Calculated properties

| formula | system | method | remark | max. harmonic vib. freq. of the guest (frozen host) [1/cm] | guest harmonic frequency ω (mode 2 in descending order, sheet held rigid) [1/cm] | harmonic vib. freq. of the guest (3rd highest, fixed host) [1/cm] | harmonic vibrational wavenumber ν̃ of the guest, 4th highest mode, host atoms frozen [1/cm] | harmonic vibrational wavenumber ν̃ of the guest, 5th highest mode, host atoms frozen [1/cm] | harmonic vibrational wavenumber ν̃ of the guest, 6th highest mode, host atoms frozen [1/cm] |
|---|---|---|---|---|---|---|---|---|---|
| lone NH3 molecule on free-standing monolayer 1H-MoS2 with one Mo and its full shell of six S neighbours removed | transition-state structure for through-plane transport | r2SCAN+rVV10 | the gas bonds to the opening on its way, and may stay there; the molecule can also react with the sheet | 3316 | 3260 | 2542 | 1520 | 1505 | 1264 |